Calculated properties

amorphous InGaZnO4 of low density (5.53 g/cm³), O atom (of a hydroxyl; neighbours Ga at 1.88 Å (which has 4 O), In at 2.18 Å (5 O); H at 0.988 Å; 0.99 Å from the defect) at interstitial H (charge +1; as a hydroxyl; nearest metals Ga at 2.3 Å, In at 2.8 Å, In at 2.9 Å, In at 3.2 Å and In at 3.3 Å), 1 eV broadening, energy scale calibrated to ZnO's measured peak / r2SCAN with a full core hole (remark: such values missed their lab check; a learned potential made the glass) / E_onset (O K-edge, σ = 0.25 Mb) 533.37 eV / absorption-weighted mean photon energy ⟨E⟩ at the O K edge from 528 to 548 eV 539.53 eV / oxygen K-edge absorption peak energy (1st of 4 peaks) 535.7 eV / photon energy of O K-edge absorption peak 2 of 4 537.4 eV / energy position of peak 3 of 4 in the O K-edge absorption spectrum 538.8 eV / E_peak (O K-edge XAS, peak 4 of 4) 541.1 eV